Computed values

| crystal | symmetry | functional | remark | result |
|---|---|---|---|---|
| Ca2MnTiO6 | P21/c | r2SCAN+U | - | elastic stiffness C44 127 GPa; elastic stiffness C55 115 GPa; elastic stiffness C66 117 GPa; elastic stiffness C15 -2.4 GPa; elastic stiffness C25 -2.9 GPa; elastic stiffness C35 5.4 GPa |
| triclinic MgNiO7P2 | P-1, No. 2 | r2SCAN+U | - | elastic stiffness C45 -13.1 GPa; elastic stiffness C46 6.0 GPa; elastic stiffness C56 -1.8 GPa |
| fergusonite NbO4Y | - | r2SCAN | - | elastic stiffness C46 -0.4 GPa |
| monoclinic C4H9Cl3Sn | P2_1/m, No. 11 | r2SCAN+rVV10 | elastically unstable | elastic stiffness C44 -0.1 GPa; elastic stiffness C55 4.2 GPa; elastic stiffness C66 3.3 GPa; elastic stiffness C15 1.2 GPa; elastic stiffness C25 0.3 GPa; elastic stiffness C35 -2.3 GPa |
| Bi4V2O11 | Cm | r2SCAN | - | elastic stiffness C11 95.0 GPa; elastic stiffness C12 43.4 GPa; elastic stiffness C13 27.2 GPa; elastic stiffness C22 83.5 GPa; elastic stiffness C23 37.2 GPa; elastic stiffness C33 93.1 GPa |
| hexagonal Cu3O19Ta7 | P6_3/m, No. 176 | r2SCAN | - | elastic stiffness C11 256 GPa; elastic stiffness C12 259 GPa; elastic stiffness C13 116 GPa; elastic stiffness C33 441 GPa; elastic stiffness C44 76.1 GPa |
| C9H24Ga2N2 | P2/c | r2SCAN+rVV10 | - | elastic stiffness C44 6.7 GPa; elastic stiffness C55 6.6 GPa; elastic stiffness C66 4.6 GPa; elastic stiffness C15 1.3 GPa; elastic stiffness C25 -0.7 GPa; elastic stiffness C35 -1.0 GPa |
| triclinic C18H14N4O6Zn | P-1, No. 2 | r2SCAN+rVV10 | - | elastic stiffness C45 9.5 GPa; elastic stiffness C46 0.4 GPa; elastic stiffness C56 0.3 GPa |
| cubic Cl6K4Mn | Im-3m, No. 229 | r2SCAN+U+rVV10 | - | elastic stiffness C11 31.0 GPa; elastic stiffness C12 7.7 GPa; elastic stiffness C44 9.5 GPa |
| tetragonal Ir4La2P3Zn | P-4m2, No. 115 | r2SCAN | - | elastic stiffness C11 254 GPa; elastic stiffness C12 142 GPa; elastic stiffness C13 142 GPa; elastic stiffness C33 268 GPa; elastic stiffness C44 79.4 GPa; elastic stiffness C66 81.4 GPa |
| tetragonal CCuLa2Ru | P4/mmm, No. 123 | r2SCAN | - | elastic stiffness C11 170 GPa; elastic stiffness C12 39.9 GPa; elastic stiffness C13 34.6 GPa; elastic stiffness C33 342 GPa; elastic stiffness C44 13.5 GPa; elastic stiffness C66 26.1 GPa |
| tetragonal Ge2OSc2Sr2 | I4/mmm, No. 139 | r2SCAN | - | elastic stiffness C11 145 GPa; elastic stiffness C12 53.8 GPa; elastic stiffness C13 23.6 GPa; elastic stiffness C33 89.7 GPa; elastic stiffness C44 39.9 GPa; elastic stiffness C66 81.1 GPa |
| BaSeS3 | Pnma | r2SCAN+rVV10 | - | elastic stiffness C11 37.3 GPa; elastic stiffness C12 13.3 GPa; elastic stiffness C13 25.0 GPa; elastic stiffness C22 83.0 GPa; elastic stiffness C23 22.9 GPa; elastic stiffness C33 63.1 GPa |
| monoclinic F5Sb | C2/c, No. 15 | r2SCAN+rVV10 | - | elastic stiffness C44 11.2 GPa; elastic stiffness C55 23.8 GPa; elastic stiffness C66 11.8 GPa; elastic stiffness C15 -7.9 GPa; elastic stiffness C25 4.6 GPa; elastic stiffness C35 -25.0 GPa |
| orthorhombic CrTiV2 | Immm, No. 71 | r2SCAN | - | elastic stiffness C44 65.8 GPa; elastic stiffness C55 49.5 GPa; elastic stiffness C66 51.7 GPa |
| tetragonal MgNi4Si6 | I-42m, No. 121 | r2SCAN | - | elastic stiffness C11 168 GPa; elastic stiffness C12 165 GPa; elastic stiffness C13 87.7 GPa; elastic stiffness C33 271 GPa; elastic stiffness C44 45.2 GPa; elastic stiffness C66 9.6 GPa |
| trigonal AuNb2Te4 | P3m1, No. 156 | r2SCAN+rVV10 | - | elastic stiffness C11 90.3 GPa; elastic stiffness C12 20.5 GPa; elastic stiffness C13 33.4 GPa; elastic stiffness C33 78.4 GPa; elastic stiffness C44 16.2 GPa; elastic stiffness C14 -1.1 GPa |
| monoclinic Al3Ti2V4 | C2/m, No. 12 | r2SCAN | - | elastic stiffness C44 90.8 GPa; elastic stiffness C55 91.8 GPa; elastic stiffness C66 59.0 GPa; elastic stiffness C15 11.3 GPa; elastic stiffness C25 27.9 GPa; elastic stiffness C35 -36.2 GPa |
| tetragonal AlInY2 | P4/mmm, No. 123 | r2SCAN | - | elastic stiffness C11 79.1 GPa; elastic stiffness C12 54.5 GPa; elastic stiffness C13 57.8 GPa; elastic stiffness C33 74.6 GPa; elastic stiffness C44 57.5 GPa; elastic stiffness C66 57.6 GPa |
| cubic Al3Si | Pm-3m, No. 221 | r2SCAN | - | elastic stiffness C11 105 GPa; elastic stiffness C12 80.3 GPa; elastic stiffness C44 33.6 GPa |
| monoclinic P2Se3SnY6 | C2/m, No. 12 | r2SCAN | - | elastic stiffness C46 -9.1 GPa |
| triclinic C12H23NO6 | P1, No. 1 | r2SCAN+rVV10 | - | elastic stiffness C24 -0.4 GPa; elastic stiffness C25 0.7 GPa; elastic stiffness C26 0.4 GPa; elastic stiffness C34 -0.9 GPa; elastic stiffness C35 -4.7 GPa; elastic stiffness C36 -0.8 GPa |
| tetragonal Mg6SnZn | P4/mmm, No. 123 | r2SCAN | - | elastic stiffness C11 77.3 GPa; elastic stiffness C12 30.4 GPa; elastic stiffness C13 32.8 GPa; elastic stiffness C33 74.1 GPa; elastic stiffness C44 25.3 GPa; elastic stiffness C66 26.3 GPa |
| Sr2GeO4 | P21/m | r2SCAN | - | elastic stiffness C46 -11.7 GPa |